Calculated properties

r2SCAN+rVV10 run on Si2Cl6 adsorbate on the clean (0001) surface of titanium, 0.84 intact molecules per nm² (remark: the slab's magnetism is unchecked; the slab's magnetism is probably much exaggerated; at best metastable, as a reacted form is lower in r2SCAN+rVV10) finished: adsorption-induced work function change = -0.62 eV, absolute net spin population of the adsorbate from Hirshfeld analysis = 0.50 μ_B
r2SCAN+rVV10 run on amorphous GeSe2 network, reaction Ge-Se + H2S → Ge-SH + H-Se of one molecule with one Ge-Se bond, site-averaged over 3 representative bonds (remark: this method missed its lab check on reaction energies; a learned potential made the glass; at some sites it includes a lasting rearrangement of the glass) finished: E(product) − E(empty glass) − E(free molecule) = 0.49 eV
DD-PBE0 on HSE06 geometries run on HfZrO4 (Pc), W on Hf's site next to interstitial H, polar orthorhombic phase, Hf and Zr in alternate (001) planes, charge +1, spin 1, about C1 symmetry, nucleus: O with 1 W at 2.07 Å, 2 Zr at 2.15 to 2.28 Å and 1 Hf at 2.23 Å, 2.07 Å from the atom with the most spin finished: a_iso(¹⁷O) = 1.00 MHz, ¹⁷O anisotropic hfi parameter (A∥ − a)/2 = 2.26 MHz, spin-up minus spin-down electron count in the atom's Voronoi cell = 0.070 electrons
PBE0-D3(BJ)/SMD//B3LYP-D4 run on aqueous SiHF2-GeH3 + HF2⁻ reaction (Si–Ge cleavage, SiGe cluster model), extra explicit waters: 3, etchant: 1 M, mechanism: associative (remark: this method missed its lab check) finished: relative Gibbs energy of TS1 (Si-F formation, 25 °C, separated reactants taken as zero) = 27.7 kJ/mol
optB86b-vdW run on 4-layer GaS with AbbA BccB CaaC AccA stacking, site letters run upward through the stack, cations lowercase and anions uppercase (remark: not checked against measurements) finished: van der Waals gap between the facing atomic planes of layers 1 and 2 from the bottom = 3.126 Å, van der Waals gap between the facing atomic planes of layers 2 and 3 from the bottom = 3.121 Å, van der Waals gap between the facing atomic planes of layers 3 and 4 from the bottom = 3.157 Å
LAK on r2SCAN geometries run on amorphous In-Zn oxide (In:Zn = 1:2), O atom (bonded to 4 Zn at 1.94 to 2.07 Å), defect-free, quenched sample 5 (remark: such values missed their lab check; a learned potential made the glass) finished: NQCC C_Q for ¹⁷O = -3.06 MHz
r2SCAN+rVV10//rev-vdW-DF2 run on adsorbed atomic H on Si-terminated NbSi2(10-12) precovered with 5.9 × 10¹⁴ N atoms/cm², simulation cell of 1.53 nm² in the surface plane (remark: the same calculation in rev-vdW-DF2 missed its lab check on clean surfaces; the surface itself rearranges; the layer has a lower arrangement that the search missed) finished: formation energy relative to H2(g) = -0.54 eV, weakening of adsorption relative to the clean surface (positive if weaker) = 0.00 eV
binary-encounter-Bethe (BEB) theory on G0W0 levels//ωB97X-D3(BJ) run on gaseous Zr(OEt), name: ethoxozirconium (remark: not checked against measurements) finished: peak electron-impact total ionization cross section (TICS) = 14.7 Å², electron energy at the ionization cross section maximum = 62 eV
r2SCAN with a full core hole run on amorphous In-Zn oxide (In:Zn = 2:1), O atom (of a hydroxyl; neighbours In at 2.21 Å (which has 6 O), In at 2.30 Å (5 O), In at 2.37 Å (6 O); H at 0.970 Å; 0.97 Å from the defect) at interstitial H (charge +1; as a hydroxyl; nearest metals In at 2.6 Å, In at 2.6 Å, In at 2.9 Å, In at 3.4 Å and In at 3.5 Å), 1 eV broadening, energy scale calibrated to ZnO's measured peak (remark: not checked against measurements; a learned potential made the glass) finished: oxygen K-edge photoabsorption cross section at peak 1 of 2 = 1.69 Mb, absolute height of the 2nd of 2 peaks in the oxygen K-edge absorption spectrum = 0.76 Mb
r2SCAN-D4/SMD//B3LYP-D4 with no outer waters run on [Co(H2O)6]²⁺ + C6H18N4 = [Co(C6H18N4)(H2O)2]²⁺ + 4 H2O (aqueous), ligand, in any protonation state: triethylenetetramine (remark: the same calculation in ωB97M-V/SMD missed its lab check; the method's mean absolute error on like measurements is 10.1 log units) finished: decadic logarithm of the complexation constant at 25 °C = 24.4
r2SCAN run on a-Ga-Zn-O (cation ratio Ga:Zn = 2:1), Ga atom (bonded to 4 O; 2.34 Å from the defect) at an O vacancy (charge +2; the missing O was bonded to 2 Ga and 2 Zn; nearest metals Ga at 2.1 Å, Ga at 2.3 Å, Zn at 2.4 Å, Zn at 2.7 Å and Ga at 3.6 Å) (remark: such values missed their lab check; a learned potential made the glass) finished: ⁷¹Ga QCC (C_Q) = -38.7 MHz, quadrupolar asymmetry parameter ηQ = 0.74
HSE06 run on oxygen vacancy near the Al2SiO5/GaN(0001) interface, 0.8 Å into amorphous Al2SiO5 from interface 1, Ga face (0001) of GaN against Al2SiO5, site bonded to 2 Al + 1 Ga (remark: one site in one model; a lower structure may be missing; this method missed its lab check) finished: vertical transition level relative to the valence band maximum of GaN, q = +1 → +2 = 1.17 eV, E(q = +2, geometry of q = +1) − E(q = +2, relaxed geometry) = 1.31 eV, configuration-coordinate difference ΔQ between the +2 and +1 charge states = 4.4 amu^½ Å